Calculated properties

- CsZrF₅ [#74]: HSE calculated E_gap 8.81 eV
- Sr2CoOsO6 [P-1]: r²SCAN calculated E_gap 0.42 eV
- Fe₄CoIr₃ [#229]: r²SCAN calculated E_gap 0.00 eV
- LuAl₃Se₆ [#12]: r²SCAN+rVV10 calculated E_gap 1.41 eV
- Mn₅CoGa₂ [#122]: r²SCAN calculated E_gap 0.00 eV
- ScHfWReC4 [P3m1]: r²SCAN calculated E_gap 0.00 eV
- RbLu₂OF₅ [#119]: HSE calculated E_gap 6.60 eV
- Rh₉Cu [#166]: r²SCAN calculated E_gap 0.00 eV
- NaBiF6 [R-3]: HSE calculated E_gap 5.30 eV
- SO₂Cl₂ [#43]: HSE calculated E_gap 5.55 eV
- NbI₃ [#193]: HSE calculated E_gap 1.21 eV
- Pt₄Se₃Cl₂ [#15]: HSE calculated E_gap 1.57 eV
- LuHfNbO₆ [#8]: GW (G0W0@r²SCAN) calculated E_gap 4.51 eV
- Ca₅SiSb₂ [#166]: HSE calculated E_gap 1.43 eV
- Na₃SbO₄ [#13]: DD-r²SCANH with spin-orbit coupling calculated E_gap 6.06 eV
- PaHf2O6 [P42/mnm]: GGA-PBE calculated E_gap 0.00 eV
- Sr₃Co(CN)₃ [#176]: HSE calculated E_gap 1.69 eV
- ReNi₉Ga₂ [#123]: r²SCAN calculated E_gap 0.00 eV
- CeIrGe [#62]: r²SCAN calculated E_gap 0.00 eV
- 1T-ZrS₂: HSE calculated E_gap 1.88 eV [expt.: band gap 1.82 eV]
- K₂TeOF₄ [#63]: HSE calculated E_gap 6.41 eV
- V₂O₅ [#12]: HSE calculated E_gap 3.59 eV [expt.: V2O5 (Pmmn): band gap 2.17 eV]
- Ba2LuWO6 [R-3m]: r²SCAN+U calculated E_gap 1.02 eV
- Cs2PtP2 [Cmcm]: an optimally tuned hybrid with spin-orbit coupling calculated E_gap 1.59 eV